DFT results

Formula  Symmetry  Theory  Result
dimagnesium silicide (Mg$_2$Si)  Fm-3m, No. 225  r²SCAN+rVV10  elongation of the Wulff polyhedron 1; flatness of the Wulff construction 1; weighted surface energy of the Wulff shape 0.77 J/m^2; energy of formation for a particle 5 nanometres in size -0.058 eV/atom; degree of sphericity of the equilibrium crystal habit 0.846
Ta$_8$Fe  I4/mmm, No. 139  r²SCAN  elongation of the Wulff polyhedron 1.01; flatness of the Wulff construction 1; weighted surface energy of the Wulff shape 2.644 J/m^2; energy of formation for a particle 5 nanometres in size 0.379 eV/atom; degree of sphericity of the equilibrium crystal habit 0.96
Ruddlesden-Popper Sr$_2$CoO$_4$  -  r²SCAN  enthalpy of formation -2.29 eV/atom
AgCd$_2$InS$_4$  Cm, No. 8  HSE06  calculated band-gap energy 1.24 eV